Formula & Case & Method & Remark & Passivation reaction energy (negative if exothermic) exchanging atoms with N2 molecules and O2 molecules (Fermi level at mid-gap of amorphous HfO2) [eV] \\
\hline
O vacancy next to 2 substitutional N on 2 neighboring O sites, near the interface of amorphous HfO2 on amorphous SiO2 & 1.2 Å into the amorphous HfO2 from interface 1 & HSE06 & one site in one model; a nearby site is lower; a lower state of another sort isn't counted; a lower structure may be missing; not checked against measurements & 7.18 \\